First-principles data

With LDA, we obtain for a substitutional Sb impurity at the Te site (7-fold site) in MnNa₆Te₄ (space group P6₃mc) (12.5% Sb) a calculated largest gap near E_F of 0.634 eV and a calculated electronic gap between occupied and empty levels of 0.000 eV.

Calculations on B2 AlNi with LDA yield a ΔE_f of -0.7 eV/atom. In the lab, AlNi (Pm-3m) shows a formation enthalpy of -0.611 eV/atom.

With r2SCAN+rVV10, we obtain for a substitutional Te impurity at the Br site in TiOBr (space group Pmmn) (12.5% Te) a DOS within ~0.4 eV of E_F of 0.522 states/eV per atom.

Calculations on YLuV2O8 (space group I-4) with SevenNet-l3i5 (machine-learned potential) yield a speed of sound (shear waves, polycrystal) of 3.115 km s⁻¹ and a Θ_D (elastic) of 455.6 K.

Calculations on fluorite-type NiSi₂(110) (15.2 Å film) with PBEsol yield a DOS within ~0.2 eV of E_F of 0.281 states/eV per atom.

With PBE, we obtain for Ni₂Pd (space group P3̄m1) a lattice parameter a of 2.640 Å and a cell parameter along the c axis of 6.258 Å.

With PBE, we obtain for AgCu₃SO (space group R3m) a reciprocal of the direction-averaged inverse hole effective mass of 0.671 m_0, a polycrystalline shear modulus in the Voigt-Reuss-Hill approximation of 8.45 GPa, a Young's modulus (Voigt–Reuss–Hill average) of 24.04 GPa, a maximum zone-centre phonon frequency ω_max of the modelled cell of 531.7 cm^-1, a Poisson's ratio (Voigt–Reuss–Hill average) of 0.423 and a polycrystalline longitudinal sound velocity of 3.361 km s⁻¹.

Calculations on ordered La₃In₄I₀.₅Cl₀.₅ (space group I4/m) with MACE-MPA-0 (machine-learned potential) yield a K_0 of 52 GPa.

With PBE+D3(BJ), we obtain for AlSb(110) (8.7 Å film) (remark: doubtful: it includes the strain energy of another functional's geometry) an E_surf of 0.8 J/m^2.

Calculations on ordered Cs₀.₇₅Rb₀.₂₅BaI₃ (space group Pm) with PET-MAD-S 1.6 (machine-learned potential) yield a speed of sound (shear waves, polycrystal) of 1.125 km s⁻¹ and a Θ_D (elastic) of 101.8 K.

Calculations on GaIn₂N₃ (space group Cm) with PBE yield a mean separation ⟨d⟩ between gallium and its 4 closest neighbors of 2.002 Å.

Calculations on the (110) surface of rock-salt ZrC (space group Fm-3m) (6.6 Å film) with PBEsol yield a DOS within ~0.2 eV of E_F of 0.249 states/eV per atom.

Calculations on CoIrRu (space group P3m1) with LDA yield a mean atomic volume of 12 Å³/atom.

Calculations on In₈CuAu(010) (space group C222) (6.1 Å film) with AM05 (remark: doubtful: it includes the strain energy of another functional's geometry) yield an E_surf of 0.5 J/m^2.

Calculations on a neutral Au-on-In antisite defect in In₂Au₄Rb (space group I4/mcm) (28-atom cell) with r2SCAN+D4 yield a DOS within ~0.4 eV of E_F of 0.288 states/eV per atom.

With PET-OMAD-S (machine-learned potential), we obtain for the (11-20) surface of ScAuSi (space group P-6m2) (6.3 Å film) an E_surf of 1.5 J/m^2.